{"compound": "anatase TiO2:V,N (1 V replacing Ti, 1 N replacing O, 8-formula-unit cell)", "system": "most stable of the configurations tested, unstressed, monoclinic Cm", "method": "r²SCAN+rVV10", "remark": "not checked against measurements", "fractional contribution of oxygen to the conduction band edge": 0.05}